Computed values

We ran HSE06 on gallium in an interstitial position in hafnium orthosilicate (HfSiO4) [I41/amd] (in the lowest form on its migration path) (remark: not checked against measurements) and found that its lowest principal value of the elastic dipole (positive if it expands the crystal) (charge +1, Fermi level at the valence band top) is 7.3 eV, its middle principal value of the elastic dipole (positive if it expands the crystal) (charge +1, Fermi level at the valence band top) is 17.9 eV and its highest principal value of the elastic dipole (positive if it expands the crystal) (charge +1, Fermi level at the valence band top) is 24.7 eV.
We ran HSE06 on a substitutional silicon impurity at the gallium site next to a gallium-site vacancy in IGZO (InGaZnO4) [P2/m] (Ga and Zn ordered in rows, charge -1, spin 1/2, about C1 symmetry) (remark: this charge is never the stable one) and found that its net spin on all the Ga atoms is -0.01 electrons, its net spin on all the In atoms is 0.00 electrons, its net spin on all the O atoms is 0.99 electrons, its net spin on all the Si atoms is 0.00 electrons and its net spin on all the Zn atoms is 0.02 electrons.
When the etch step *NbO + *F → NbOF(g) (the Nb is an adatom, and takes F from the terrace) on Nb(110) with 3.3 F/nm² on the terrace (1.23 nm² cell) is calculated with RPBE//r2SCAN+rVV10 (remark: not checked against measurements; its electronic state is in doubt), the reaction energy (to the adsorbed products, before desorption) is 0.01 eV and the reaction energy (to the adsorbed product in its lowest form found) is -0.39 eV.
We ran r2SCAN+rVV10 on the etch step (*O)3SiF + HCl(g) → (*O)2SiClF + *OH (HCl breaking the Si-O back bond) on amorphous SiO2 with 4.1 OH per nm² (at a site where one Si atom starts bonded to F at 1.59, O at 1.60, O at 1.63, O at 1.63 Å, 1.45 nm² cell) (remark: not checked against measurements; one patch of a glass that a learned potential made; one site of one small amorphous model; the reference surface relaxed to a lower form; the surface is metastable, as it has a lower form) and found that its adsorption energy before reaction (negative if bound) is -0.44 eV, its reaction energy (from the separated reactants to the product) is -0.56 eV and its reaction energy (from the separated reactants to the product, at the best site found) is -1.10 eV.